First-principles data

## trigonal Cd2ZnTe3 [P3m1], ε_biax = -2.4% in the (0001) plane
PBE results
strain energy: 9.401 meV/atom
avg. in-plane stress (+ = tension): -1.780 GPa

## GeSiC2 [P3m1], +3.6% biaxial strain in the (11-20) plane, other dimensions held
MACE-MPA-0 (machine-learned potential) results
strain energy: 39.25 meV/atom
avg. in-plane stress (+ = tension): 14.22 GPa

## FeCoPtNi [Pmmm], -1.5% uniaxial strain along [010], other dimensions held
EAM (force field) results
strain energy: 1.791 meV/atom
σ (uniaxial, tension positive): -3.292 GPa

## tetragonal Ba2RuNbO6 [P4/mmm], ε_biax = -1.5% in the (110) plane
SevenNet-l3i5 (machine-learned potential) results
strain energy: 5.237 meV/atom
avg. in-plane stress (+ = tension): -4.097 GPa

## FeSb3 [Im-3], -2.4% uniaxial strain along [111], other dimensions held
MACE-MPA-0 (machine-learned potential) results
strain energy: 5.599 meV/atom
σ (uniaxial, tension positive): -3.090 GPa

## trigonal PtPdSi [P3m1], sheared by +4.5% between the [1-100] and [0001] axes
MACE-MPA-0 (machine-learned potential) results
strain energy: 7.589 meV/atom
shearing stress: 3.433 GPa

## InAsS4, nanosheet, biaxial in-plane strain ε = +4%
MACE-MPA-0 (machine-learned potential) results
strain energy: 22.41 meV/atom
average in-plane stress (tensile positive): 2.153 N/m

## monoclinic Zn3S2Se [Cm], -2.4% [100] uniaxial strain
PET-MAD-S 1.6 (machine-learned potential) results
strain energy: 3.301 meV/atom
σ (uniaxial, tension positive): -2.091 GPa

## rhombohedral In2Ga3N5 [R3m], ε_biax = -1.2% in the (0001) plane
GFN1-xTB (tight binding) results
strain energy: 2.208 meV/atom
avg. in-plane stress (+ = tension): -2.085 GPa

## monoclinic Ti4S7Te [Pm], ε_biax = +2% in the (001) plane, all other strains zero
PBE+D3(BJ) results
strain energy: 7.443 meV/atom
avg. in-plane stress (+ = tension): 3.229 GPa

## L12 PdAu3, +1.5% [001] uniaxial strain
PET-OMat-S (machine-learned potential) results
strain energy: 0.510 meV/atom
σ (uniaxial, tension positive): 0.630 GPa

## Sr2TiNbO6 [P4/mmm], -0.8% uniaxial strain along [100]
MACE-MPA-0 (machine-learned potential) results
strain energy: 0.760 meV/atom
σ (uniaxial, tension positive): -2.375 GPa

## β-tridymite SiO2 [P63/mmc], ε_biax = -1% in the (11-20) plane
PET-OMAD-S (machine-learned potential) results
strain energy: 2.364 meV/atom
avg. in-plane stress (+ = tension): -2.191 GPa

## tetragonal LaRu2Cd2B [P4/mmm], ε_biax = +3% in the (001) plane
PET-MAD-S 1.6 (machine-learned potential) results
strain energy: 21.20 meV/atom
avg. in-plane stress (+ = tension): 5.957 GPa

## Co3NiGe4 [R3], -1.6% biaxial strain in the (0001) plane
PET-OMAD-S (machine-learned potential) results
strain energy: 5.931 meV/atom
avg. in-plane stress (+ = tension): -5.025 GPa

## cubic Sr2ZrFeO6 [Fm-3m], +1.6% [110] uniaxial strain
MACE-MPA-0 (machine-learned potential) results
strain energy: 1.573 meV/atom
σ (uniaxial, tension positive): 2.382 GPa

## monoclinic Sn3Si5 [C2/c], -2.4% [100] uniaxial strain
PET-OMat-S (machine-learned potential) results
strain energy: 5.044 meV/atom
σ (uniaxial, tension positive): -2.659 GPa

## gamma-GaSe [R3m], +1% biaxial strain in the (0001) plane
SevenNet-0+D3(BJ) (machine-learned potential) results
strain energy: 1.544 meV/atom
avg. in-plane stress (+ = tension): 0.980 GPa

## monoclinic ZnCd3S4 [Cm], +2% [001] uniaxial strain
Stillinger-Weber (force field) results
strain energy: 2.904 meV/atom
σ (uniaxial, tension positive): 2.004 GPa

## orthorhombic In3Sn2 [Fmmm], ε_biax = +0.8% in the (001) plane
PBEsol results
remark: doubtful
strain energy: 0.553 meV/atom

## monoclinic Ge2Bi2Te5 [Cm], under uniaxial strain of -3% in the [010] direction, other dimensions fixed
SevenNet-l3i5 (machine-learned potential) results
strain energy: 10.17 meV/atom
σ (uniaxial, tension positive): -3.380 GPa

## monoclinic In2AlAs3 [Cc], ε_biax = +2% in the (010) plane
PET-OMAD-S (machine-learned potential) results
strain energy: 7.146 meV/atom
avg. in-plane stress (+ = tension): 2.138 GPa

## antiperovskite Ca3SnO [Pm-3m], +0.75% uniaxial strain along [001]
r2SCAN+rVV10 results
strain energy: 0.495 meV/atom
σ (uniaxial, tension positive): 0.838 GPa

## RbNiCl3 [P63/mmc], -2% biaxial strain in the (0001) plane
PET-OMat-S (machine-learned potential) results
strain energy: 2.654 meV/atom
avg. in-plane stress (+ = tension): -0.869 GPa

## TlGaSeTe [C2], +2.25% shear strain between [100] and [010]
MACE-MPA-0 (machine-learned potential) results
strain energy: 0.385 meV/atom
shearing stress: 0.171 GPa

## monoclinic Si2GeO6 [C2], ε_biax = +2.25% in the (001) plane, all other strains zero
PBEsol results
strain energy: 2.794 meV/atom
avg. in-plane stress (+ = tension): 1.729 GPa

## orthorhombic Pd2GeSi [Pmn21], ε_biax = +1.5% in the (001) plane, all other strains zero
MACE-MPA-0 (machine-learned potential) results
strain energy: 5.406 meV/atom
avg. in-plane stress (+ = tension): 3.549 GPa

## cubic Mg3ZnO4 [Pm-3m], +2.4% [111] uniaxial strain
PET-MAD-S 1.6 (machine-learned potential) results
strain energy: 5.437 meV/atom
σ (uniaxial, tension positive): 7.663 GPa

## 4H-SiC, ε_biax = +1.6% in the (0001) plane
RPBE results
strain energy: 9.396 meV/atom
avg. in-plane stress (+ = tension): 8.490 GPa

## rhombohedral MgZnO2 [R3m], ε_biax = +3% in the (0001) plane
PET-OMat-S+D3(BJ) (machine-learned potential) results
strain energy: 15.87 meV/atom
avg. in-plane stress (+ = tension): 6.993 GPa

## rhombohedral Ga3AlO6 [R3], under uniaxial strain of +1.5% in the [0001] direction, other dimensions fixed
PET-OMat-S (machine-learned potential) results
strain energy: 2.349 meV/atom
σ (uniaxial, tension positive): 4.993 GPa

## tetragonal In2GaP3 [I-4m2], ε_biax = -2% in the (110) plane
PET-MAD-S 1.6 (machine-learned potential) results
strain energy: 5.801 meV/atom
avg. in-plane stress (+ = tension): -2.037 GPa